Calculated properties

r²SCAN predicts that interstitial osmium (Os$_{i}$) diffusion in molybdenum phosphide [#187] has a QTAIM (Bader) net atomic charge of Os at the saddle point of -0.37 e, a magnetic moment of Os at the transition state of 0 Bohr magnetons, a V$_{rel}$ (saddle point) of 25.4 Å3, a shortest Os-P interatomic distance at the saddle point of 2.18 Å and a shortest Os-Mo interatomic distance at the saddle point of 2.23 Å. r²SCAN gives Os migration by the vacancy mechanism in Mo2C [Pbcn] (on Mo's site, paired with a vacancy of Mo, axes a < c < b) a QTAIM (Bader) net atomic charge of Os at the saddle point of -0.08 e, a magnetic moment of Os at the transition state of 0 Bohr magnetons, a V$_{rel}$ (saddle point) of -4.1 Å3, a shortest Os-C interatomic distance at the saddle point of 2.05 Å and a shortest Os-Mo interatomic distance at the saddle point of 2.57 Å.